Crystal; Space group; Theory; Volume [Å³ per atom]
CaOs2Si2; I4/mmm; r2SCAN+rVV10; 16.8